Computed values

Calculations on Fe2TbB2 (I4/mmm) with MACE-MPA-0 (machine-learned potential) (remark: without LO-TO splitting) yield a highest zone-center phonon of 502 cm⁻¹.